RPBE//rev-vdW-DF2 gives Si3H8* → SiH3SiH2SiH2* + H* on Cl-precovered Co/Si-terminated CoSi(100) (8.5 Cl/nm²) (surface cell area 1.17 nm²) (remark: the surface itself rearranges; it may split as it lands; the layer rearranges into a higher form than its reference, and a lower one may exist; the reactant is unbound in this method, so this means little) an activation energy from the adsorbed reactant of 1.85 eV.

r2SCAN+rVV10//rev-vdW-DF2 predicts that the reaction chd* → cyclo[CH2CHCHCHCHCH]* + H* on Ru(0001) precovered with 2.9 tmm per nm² (1.02 nm² cell, chd: 1,3-cyclohexadiene, tmm: trimethylenemethane) (remark: the same calculation in rev-vdW-DF2 missed its lab check on clean surfaces' barriers) has an activation energy from the adsorbed reactant of 0.44 eV and a transition-state energy relative to the gas-phase reactant of -0.02 eV.

RPBE//rev-vdW-DF2 predicts that the reaction RhCl(CO)2* → RhCl(CO)* + CO* on Si-terminated MnP-type RhSi(011) (axes b < a < c) precovered with 3.8 N(CH3)2 per nm² (surface cell area 1.58 nm²) has an activation energy from the adsorbed reactant of 1.02 eV, a transition-state energy relative to the gas-phase reactant of 0.17 eV and a transition-state destabilization relative to the clean surface, both energies referenced to the gas (positive = less stable) of 2.03 eV.

rev-vdW-DF2 gives Zn(C2H5)2* → Zn(C2H5)* + C2H5* on Mo(110) precovered with 5.3 I atoms/nm² (surface cell area 1.12 nm²) (remark: this method missed its lab check on clean surfaces' barriers) an activation energy from the adsorbed reactant of 0.10 eV, a transition-state energy relative to the gas-phase reactant of -0.79 eV and a transition-state destabilization relative to the clean surface, both energies referenced to the gas (positive = less stable) of 0.86 eV.

rev-vdW-DF2 predicts that loss of the acetylacetonate ligand from Rh(acac)(CO)2* to give Rh(CO)2* + acac* on Rh(211) bearing 11.2 preadsorbed H per nm² (1.78 nm² cell, acac: acetylacetonate) (remark: this method missed its lab check on clean surfaces' barriers) has an activation energy from the adsorbed reactant of 0.36 eV, a transition-state energy relative to the gas-phase reactant of -2.65 eV and a transition-state destabilization relative to the clean surface, both energies referenced to the gas (positive = less stable) of 1.14 eV.

r2SCAN+rVV10//rev-vdW-DF2 predicts that CH3CO(a) → CH2CO(a) + H(a) on the Pt(111) facet (remark: the same calculation in rev-vdW-DF2 missed its lab check) has an activation energy from the adsorbed reactant of 1.01 eV.

rev-vdW-DF2 predicts that the reaction CHNC(CH3)NCH* → CHNC(CH3)NC* + H* on Al/Ru-terminated RuAl(110) (remark: this method missed its lab check) has an activation energy from the adsorbed reactant of 0.33 eV.

optB88-vdW//rev-vdW-DF2 gives SiHF(a) → SiH(a) + F(a) on the Ir(100) facet (remark: the same calculation in rev-vdW-DF2 missed its lab check) an activation energy from the adsorbed reactant of 1.39 eV.

optB88-vdW//rev-vdW-DF2 gives the reaction Al(CH3CH(CH2)CH3)2(iPr-amd)* → Al(CH3CH(CH2)CH3)2* + iPr-amd* on Al/Cu-terminated θ-CuAl2(101) (iPr-amd: N,N'-diisopropylacetamidinate) (remark: the same calculation in rev-vdW-DF2 missed its lab check; the surface itself rearranges) an activation energy from the adsorbed reactant of 0.41 eV and a transition-state energy relative to the gas-phase reactant of -0.97 eV.

r2SCAN+rVV10//rev-vdW-DF2 gives the reaction AlBrCl* → AlCl* + Br* on Al-terminated D023-ZrAl3(110) (remark: the same calculation in rev-vdW-DF2 missed its lab check) an activation energy from the adsorbed reactant of 0.22 eV.

rev-vdW-DF2 predicts that the reaction SiHCl3* → SiHCl2* + Cl* on Si-terminated CoSi2(111) precovered with 1.8 PF3 per nm² (1.12 nm² cell) (remark: this method missed its lab check on clean surfaces' barriers) has an activation energy from the adsorbed reactant of 1.18 eV, a reverse barrier height, E_b,rev, from products at infinite separation on the surface of 1.77 eV, a transition-state energy relative to the gas-phase reactant of 0.69 eV and a transition-state destabilization relative to the clean surface, both energies referenced to the gas (positive = less stable) of 0.06 eV.

r2SCAN+rVV10//rev-vdW-DF2 predicts that the reaction iPr-amd* → CH3CH(CH3)NC(CH2)NCH(CH3)CH3* + H* on Al/Cu-terminated η2-CuAl(001) (axes b < c < a) (iPr-amd: N,N'-diisopropylacetamidinate) (remark: the same calculation in rev-vdW-DF2 missed its lab check) has an activation energy from the adsorbed reactant of 1.56 eV.

r2SCAN+rVV10//rev-vdW-DF2 gives the dissociation of adsorbed Al(CH3)2Cl into adsorbed Al(CH3)Cl and CH3 on the Al/Ni-terminated NiAl(110) surface already bearing 7.5 CH3 per nm² (surface cell area 0.94 nm²) (remark: the same calculation in rev-vdW-DF2 missed its lab check on clean surfaces' barriers; an adsorbed state may be short-lived; the layer has a lower arrangement that the search missed; the barrier may be far too high, as the path may not begin at the reactant's lowest pose; the saddle has no imaginary mode on a rigid slab; the layer rearranges into a higher form than its reference, and a lower one may exist) an activation energy from the adsorbed reactant of 1.04 eV.

RPBE//rev-vdW-DF2 predicts that the reaction HMe-amd* → Me-amd* + H* on Ni/Si-terminated NiSi(010) (axes b < a < c) (HMe-amd: N,N'-dimethylacetamidine, Me-amd: N,N'-dimethylacetamidinate) has an activation energy from the adsorbed reactant of 0.80 eV and a transition-state energy relative to the gas-phase reactant of 0.05 eV.

r2SCAN+rVV10//rev-vdW-DF2 gives the reaction HfHCp(NH)* → HfH(NH)* + (Cp)* on Hf/N-terminated HfN(100) (remark: the same calculation in rev-vdW-DF2 missed its lab check; the saddle has no imaginary mode on a rigid slab; a much lower path may exist; DFT didn't follow the whole path) an activation energy from the adsorbed reactant of 1.64 eV.

r2SCAN+rVV10//rev-vdW-DF2 predicts that the reaction Si2Cl6* → SiCl2SiCl3* + Cl* on Si-terminated tetragonal MoSi2(112) precovered with 16.9 Si per nm² (1.24 nm² cell) (remark: the same calculation in rev-vdW-DF2 missed its lab check on clean surfaces' barriers; the surface itself rearranges; the layer rearranges into a lower form than its reference; the layer has a lower arrangement that the search missed; counts from the reactant's rearranged layer; DFT didn't follow the whole path) has an activation energy from the adsorbed reactant of 0.25 eV.

RPBE//rev-vdW-DF2 predicts that the reaction Ti(N(CH3)2)2Cl2* → Ti(N(CH3)2)Cl2* + N(CH3)2* on Al-terminated γ-TiAl(110) precovered with 17.5 Al per nm² (surface cell area 1.37 nm²) (remark: the reactant is unbound in this method, so this means little) has an activation energy from the adsorbed reactant of 0.25 eV.

optB88-vdW//rev-vdW-DF2 predicts that *CH3N(CH3)CH2CH2N → *CH3N(CH2)CH2CH2N + *H on Ni2Al3(10-11) (Al-terminated) (remark: the same calculation in rev-vdW-DF2 missed its lab check) has an activation energy from the adsorbed reactant of 1.45 eV.

RPBE//rev-vdW-DF2 gives CH3CH(CH3)NCHCHNC(CH3)CH3(a) → CH3CH(CH3)NCHCNC(CH3)CH3(a) + H(a) on the Ni(111) facet an activation energy from the adsorbed reactant of 0.43 eV.

RPBE//rev-vdW-DF2 gives the reaction SiH3Cl* → SiH3* + Cl* on Si-terminated PtSi(011) (axes b < a < c) precovered with 3.8 CH2CHCH2 per nm² (surface cell area 1.58 nm²) (remark: the barrier may be too high, as the path starts above the reactants' lowest state; the reactant is unbound in this method, so this means little) an activation energy from the adsorbed reactant of 1.48 eV.

RPBE//rev-vdW-DF2 predicts that the decomposition of SiCl3F* into SiCl3* and F* over Si/Ti-terminated TiSi2(131) in the C54 phase (lattice constants ordered a < b < c) (remark: the path may rise further; only an estimate, as no saddle converged; further bonds break past the saddle; the reactant is unbound in this method, so this means little) has an activation energy from the adsorbed reactant of 0.05 eV.

rev-vdW-DF2 predicts that the reaction cyclo[CCCCHCHCH]* → CCHCHCHCC* on Si-terminated tetragonal WSi2(112) precovered with 14.5 Si per nm² (surface cell area 1.24 nm²) (remark: this method missed its lab check on clean surfaces' barriers; the surface itself rearranges; the layer rearranges into a lower form than its reference; the search may have missed a lower arrangement of the layer) has an activation energy from the adsorbed reactant of 2.28 eV.

optB88-vdW//rev-vdW-DF2 gives the decomposition of HBr* to Br* and H* on the (110) surface of Mo3Si, Si-terminated and precovered with 7.4 Br per nm² (surface cell area 1.35 nm²) (remark: the same calculation in rev-vdW-DF2 missed its lab check on clean surfaces' barriers; the layer rearranges into a higher form than its reference, and a lower one may exist) an activation energy from the adsorbed reactant of 1.14 eV, a reverse barrier height, E_b,rev, from products at infinite separation on the surface of 1.11 eV and a transition-state energy relative to the gas-phase reactant of 0.84 eV.

optB88-vdW//rev-vdW-DF2 gives the reaction SiBr2Cl* → SiBrCl* + Br* on Si-terminated Mo5Si3(110) (remark: the same calculation in rev-vdW-DF2 missed its lab check; the saddle has no imaginary mode on a rigid slab; the saddle is mainly another motion than the bond's breaking) an activation energy from the adsorbed reactant of 0.18 eV.

optB88-vdW//rev-vdW-DF2 gives CH3OH* decomposition to CH3* and OH* over the Si-terminated (210) facet of HfSi (lattice parameters ordered b < c < a) (remark: the same calculation in rev-vdW-DF2 missed its lab check) an activation energy from the adsorbed reactant of 1.23 eV and a transition-state energy relative to the gas-phase reactant of 0.03 eV.